Calculated properties

| formula | case | functional | remark | core-level Hf 4f7/2 binding energy (from the vacuum level of the adsorbate-free surface, calibrated to one measured line) [eV] |
|---|---|---|---|---|
| aminated m-HfO$_2$(001) surface with bridging NH$_2$ and bridging OH coverages of 3.8 and 3.8 nm⁻², respectively | surface Hf atom (bonded to 6 O, and to O of the adsorbate; 1.6 Å below the adsorbate-free surface's top heavy atom) beside reacted atomic O (turned into H2NO (with NH2 from the slab, on Hf)), adsorbed at a surface density of 0.95 × 10¹⁴ per cm² | r2SCAN ΔSCF on r2SCAN+rVV10 geometries | its lab check passed, but had no case like this; the surface is metastable, as it has a lower form; its calibration, in a metal, may not carry over; other products may be lower; less sure for a transition metal in a compound | 20.78 |